{"compound": "EuGe2-type SrGe2", "method": "PBE+D3(BJ)", "formation energy [eV/atom]": -0.56}